Calculated properties

Calculations on a sheet of SrH$_{2}$S$_{2}$ (two layers, parallel, H over S) with rVV10 yield a binding energy of the two layers of 0.259 J/m².
Calculations on a sheet of Sb$_{2}$SSe$_{2}$ (two layers, turned 180°, Se over S) with PET-OMAD-S+D3(BJ) (machine-learned potential) yield a binding energy of the two layers of 0.610 J/m².
Calculations on a sheet of SiP (two layers, turned 180°, P over a hollow) with LDA yield a binding energy of the two layers of 0.170 J/m².
With CHGNet 0.3.0+D3(BJ) (machine-learned potential), we obtain for a sheet of InGaSSe2 (two layers, turned 180°, Se over In) a binding energy of the two layers of 0.372 J/m².
With rev-vdW-DF2, we obtain for a sheet of GaSe (two layers, turned 180°, Se over Se) a binding energy of the two layers of 0.152 J/m².